First-principles data

We ran HISS on Ir5Al4Ge (space group P4/mmm) (uniaxially strained by +2% along [110]) and found that its density of states within about 0.2 eV of the Fermi level is 0.188 states/eV per atom, its energy relative to the unstrained cell is 5.180 meV/atom and its uniaxial stress, positive in tension is 6.075 GPa. When Pd5In (space group P-6m2) is calculated with PET-MAD-S 1.6 (machine-learned potential), the bulk modulus is 143 GPa. We ran HSE06 on Ga2Al2N3As (space group Cmm2) and found that its formation energy is -0.55 eV/atom. When CuAuZnGeTe4 (space group I-4) is calculated with HSE06, the formation energy is -0.25 eV/atom. When HfPd2In (Fm-3m) is measured, the band gap is 0 eV (Heusler, a metal, no gap). We ran optB88-vdW on HfPd2In (space group Fm-3m) and found that its calculated band gap is 0.00 eV. When ZrSn2S3Se3 (space group P3m1) (uniaxially strained by +1.5% along [11-20]) is calculated with GW (G0W0@r²SCAN), the calculated smallest direct gap is 2.093 eV. We ran GFN1-xTB (tight binding) on GaAl3As3Sb (space group Cm) (remark: without LO-TO splitting) and found that its highest zone-center phonon is 360 cm-1. When Ca4N2ClI (space group R-3m) is calculated with r2SCAN, the lowest optical phonon at the zone centre (negative if imaginary) is 64.53 cm⁻¹, the mean electronic relative permittivity is 4.726, the long-wavelength refractive index (mean over directions) is 2.174 and the birefringence (extraordinary less ordinary index) is -0.056. When CaSi3Ge (space group Fmm2) is calculated with PET-OMat-S (machine-learned potential), the shear modulus (Hill average) is 14.11 GPa, the Young's modulus (Hill average) is 39.39 GPa, the Poisson's ratio (Hill average) is 0.396, the longitudinal speed of sound in a polycrystal is 4.966 km/s, the transverse speed of sound in a polycrystal is 2.060 km/s and the elastic Debye temperature is 257.0 K. When InAuSn (space group F-43m) is calculated with r2SCAN (remark: doubtful: two programs disagree under PBEsol), the electron-phonon coupling constant λ is 0.469. When Sr2AlAsO6 (space group Fm-3m) (uniaxially strained by +2% along [111]) is calculated with r2SCAN, the volume is 10.9 Å³/atom. When L10 AuCu (space group P4/mmm) (uniaxially strained by -1% along [100]) is calculated with rMS-RPBEl, the calculated band gap is 0.00 eV.